Crystal  Symmetry  Functional  Result  experiment
Zn3Zr  Fm-3m, #225  r²SCAN  shear modulus 30.8 GPa; Young's modulus 84.5 GPa  -
WTi5Zr3AlO20  P1, #1  r²SCAN  shear modulus 85 GPa; Young's modulus 222 GPa  -
Al5Co6Y7  Pmn21, #31  r²SCAN  shear modulus 38 GPa; Young's modulus 97 GPa  -
CsHf2Te3  P-6m2  r²SCAN  shear modulus 18 GPa; Young's modulus 46 GPa  -
GaHf3C  Cmcm, #63  r²SCAN  shear modulus 111 GPa; Young's modulus 269 GPa  -
β1-AlCu3  -  r²SCAN  shear modulus 43 GPa; Young's modulus 118 GPa  AlCu3 (bcc, Im-3m): Young's modulus 81.4 GPa (polycrystal, 873 K)
Mo3O8  P21/m, #11  r2SCAN+U  shear modulus 47 GPa; Young's modulus 123 GPa  -
AlGaNaKF6  R3m, #160  r²SCAN  shear modulus 23 GPa; Young's modulus 58 GPa  -
W3Hf3N  Fd-3m, #227  r²SCAN  shear modulus 97 GPa; Young's modulus 254 GPa  -
double perovskite yttrium nickel manganite  -  r2SCAN+U  shear modulus 93 GPa; Young's modulus 240 GPa  -
ZnP2Cl  P21/c, #14  r²SCAN  shear modulus 16 GPa; Young's modulus 39 GPa  -
BiPbRh  Fmmm, #69  r²SCAN  shear modulus 27 GPa; Young's modulus 73 GPa  -
Hg2Ta3Sc2C4  R-3m, #166  r²SCAN  shear modulus 61 GPa; Young's modulus 162 GPa  -
HfW3C4  R3m  r²SCAN  shear modulus 235 GPa; Young's modulus 578 GPa  -
Ru3Zr4FeTe4  P-43m, #215  r2SCAN+rVV10  shear modulus 71 GPa; Young's modulus 185 GPa  -
Sc6SiS5  C2/m, #12  r²SCAN  shear modulus 62 GPa; Young's modulus 154 GPa  -
MoV  Pm-3m, #221  r²SCAN  shear modulus 66 GPa  -
SnMgY  I4/mmm, #139  r²SCAN  shear modulus 42 GPa; Young's modulus 103 GPa  -
scandium digermanide  Fddd, #70  r²SCAN  shear modulus 53 GPa; Young's modulus 133 GPa  -
RhLi2Na4Sb4  P4/mnc, #128  r2SCAN+rVV10  shear modulus 23 GPa; Young's modulus 57 GPa  -
PaGdO4  P4/mmm, #123  r²SCAN  shear modulus 87 GPa; Young's modulus 230 GPa  -
lithium manganese dioxide  I41/a, #88  r2SCAN+U  shear modulus 67 GPa; Young's modulus 168 GPa  -
Li2H4TeO6  C2/m, #12  r2SCAN+D4  shear modulus 37 GPa; Young's modulus 90 GPa  -
AgAlP2S6  P21  r2SCAN+rVV10  shear modulus 19 GPa; Young's modulus 48 GPa  -
Ba3Bi2O6  I4/mmm  r²SCAN  shear modulus 32 GPa; Young's modulus 85 GPa  -
Ru2ZrSn  Fm-3m  r²SCAN  shear modulus 115 GPa; Young's modulus 291 GPa  -
Zr3Ru4Bi  Im-3m  r2SCAN+rVV10  shear modulus 51 GPa; Young's modulus 141 GPa  -
V2O5  Pnma  r²SCAN  shear modulus 30 GPa; Young's modulus 71 GPa  -
Lu5Ge3  P63/mcm, #193  r²SCAN  shear modulus 65 GPa; Young's modulus 155 GPa  -
BiY3CaSi3O13  P-3, #147  r²SCAN  shear modulus 52 GPa; Young's modulus 137 GPa  -
R8 Sn  R-3  PBEsol  shear modulus 19 GPa; Young's modulus 48 GPa  Sn (I41/amd): Young's modulus 50 GPa (293 K, annealed); Sn (tetragonal, I41/amd): shear modulus 18.4 GPa
V2MgN3  Cm, #8  r²SCAN  shear modulus 187 GPa; Young's modulus 443 GPa  -